Within r2SCAN+rVV10 with HSE06 band edges, the BaSiO3(001)/CaS(100) heterojunction is found to have a barrier height for holes going from BaSiO3 to CaS of -2.16 eV and a barrier height for electrons going from CaS to BaSiO3 of 0.907 eV.